rev-vdW-DF2 run on 1T-TiSe2 (P-3m1), sheet, 2 layers finished: vacuum work function = 5.58 eV